DFT results

atomic Cl adsorbed on Rh(100) was studied in rev-vdW-DF2 (remark: this method missed its lab check on binding energies), where its Gibbs adsorption energy within the harmonic approximation at 200 °C and 10 Pa equals -2.84 eV, its Gibbs adsorption energy within the harmonic approximation at 300 °C and 10 Pa equals -2.63 eV and its Gibbs adsorption energy within the harmonic approximation at 400 °C and 10 Pa equals -2.43 eV.

Al(CH$_2$CHCH$_2$)Cl$_2$ on the Al-terminated (100) surface of NiAl was studied in r2SCAN+rVV10//rev-vdW-DF2 (remark: the same calculation in rev-vdW-DF2 missed its lab check on binding energies), where its Gibbs adsorption energy within the harmonic approximation at 200 °C and 10 Pa equals -2.09 eV, its Gibbs adsorption energy within the harmonic approximation at 300 °C and 10 Pa equals -1.77 eV and its Gibbs adsorption energy within the harmonic approximation at 400 °C and 10 Pa equals -1.46 eV.